Calculated properties

orthorhombic TiSi2 (Fddd, #70), vacancy-mediated Ru diffusion, substituting for Ti, as a complex with a vacant Ti site, axes ordered a < b < c by r2SCAN meta-GGA (remark: this method missed its lab check; an upper bound) → activation energy of diffusion at a fixed vacancy concentration 3.87 eV
the gas-phase ligand exchange HfI4 + Al(CH3)3 → Hf(CH3)I3 + Al(CH3)2I by PBE0-D3(BJ)//ωB97X-D3(BJ) (remark: not checked against measurements) → enthalpy change of the reaction at 298 K 12.9 kJ mol⁻¹
bare AlN(10-10) surface, ordered monolayer of the thiol C12H26S (R-SH → RS* + H*, R = dodecyl, H* on a surface anion), molecules packed at 3.24 per nm², 1 to a cell by r²SCAN+rVV10 on rev-vdW-DF2 geometries (remark: not checked against measurements) → SAM formation energy per molecule vs the unfunctionalized surface and gas-phase precursor (negative if exothermic) -4.08 eV
clean (0001) surface of ruthenium, surface Ru atom (bonded to 9 Ru, and to O of the adsorbate; 0.1 Å above the adsorbate-free surface's top heavy atom; one of 2 alike) beside the adsorbed product of the step MoO2Cl2 → MoO2Cl* + Cl*, at a coverage of 0.99/nm² by r²SCAN+rVV10 (remark: the product may have lower forms) → lower end of the Ru–Ru bond-length range 2.58 Å, longest Ru–Ru bond length 2.82 Å, Ru–O bond length to the adsorbate 2.06 Å
clean (111) surface of copper, F atom (bonded to Al) of intact adsorbed AlF3, at a coverage of 1.14/nm² by r²SCAN+rVV10 → length of the F–Al bond 1.65 Å, height h above the top non-H atom of the adsorbate-free slab 3.2 Å
m-HfO2, substitutional Re impurity at the Hf site, M_tot = 0 μ_B at q = +3, M_tot = 1 μ_B at q = +2 by HISS → mass-weighted lattice relaxation ΔQ between the +3 and +2 charge states 2.03 amu^½ Å, ΔR_max between charge states +3 and +2 0.13 Å
InGaZnO4 (amorphous, quench rate = 270 K/ps), O atom (of a hydroxyl; neighbours Ga at 1.86 Å (which has 4 O); H at 0.974 Å; 0.97 Å from the defect) at interstitial H (charge -1; as a hydroxyl; nearest metals Ga at 2.2 Å, Ga at 2.3 Å, Ga at 2.6 Å, Zn at 2.7 Å and Ga at 2.8 Å) by LAK ΔSCF on r²SCAN geometries (remark: a learned potential made the glass; metals trap two of the electrons, and in HSE06 such forms are almost never as stable as charge +1; includes a lasting rearrangement of the glass; without the cell's charged background, about 0.2 eV higher per unit of positive charge) → O 1s binding energy relative to the average for oxygen in the defect-free film 1.18 eV
atomic F adsorbed on the clean ZrN(100) surface, surface coverage 0.73 /nm² by r²SCAN+rVV10 (remark: this method missed its lab check; the program warned about an electronic state) → adsorption energy (negative if bound) -6.18 eV, adsorption energy with respect to 1/2 F2(g) -5.32 eV
amorphous 2:2:1 indium-gallium-zinc oxide, O atom (bonded to 1 In, 2 Ga and 1 Zn; 3.24 Å from the defect) at interstitial H (charge -1; as H on metal; nearest metals In at 1.9 Å, In at 2.0 Å, In at 2.8 Å, In at 3.1 Å and In at 3.4 Å) by r2SCAN meta-GGA (remark: such values missed their lab check; a learned potential made the glass; usually not the lowest form at this charge) → electric quadrupole coupling constant C_Q of the O-17 nucleus 1.17 MHz, asymmetry parameter η of the electric field gradient tensor 0.69
NH3 on bare tetragonal rutile GeO2(110), non-dissociative adsorption, θ = 0.93 nm⁻² by r²SCAN+rVV10 → closest bonding distance of adsorbate N to surface Ge 2.03 Å, min. d(H···O), H-bond with the adsorbed molecule's N-H as the donor 2.10 Å, maximum change in N–H bond length upon adsorption 0.016 Å
Pd5AlI2 (I4/mmm), r2SCAN structure by HSE06 hybrid DFT (remark: without dispersion, so weakly bound layers or chains may lie too far apart) → resistivity–mean free path product for transport along a, constant-λ approximation 30.6 ×10⁻¹⁶ Ω m², c-axis ρ₀λ figure of merit in the constant-mean-free-path approximation 297 ×10⁻¹⁶ Ω m², ρλ product (constant mean free path, from the direction-averaged conductivity) 43.7 ×10⁻¹⁶ Ω m²
gaseous P(OMe)2, name: dimethoxophosphorus by binary-encounter-Bethe (BEB) theory on Hartree-Fock orbitals with an ωB97M-V threshold (remark: not checked against measurements) → total cross section for ionization by electron impact at 50 eV 10.4 Å², total cross section for ionization by electron impact at 70 eV 11.3 Å², total cross section for ionization by electron impact at 100 eV 11.2 Å², total cross section for ionization by electron impact at 200 eV 9.17 Å², total cross section for ionization by electron impact at 500 eV 5.50 Å², total cross section for ionization by electron impact at 1000 eV 3.36 Å²